| formula | symmetry | theory | remark | energy of mixing ΔE_mix (reference states: WSnTe4 and WSnS4, both in space group Cm) [meV atom⁻¹] |
|---|---|---|---|---|
| ordered WSnTe2.5S1.5 | P1 | HSE06 | doubtful: it includes the strain energy of another functional's geometry | -11.39 |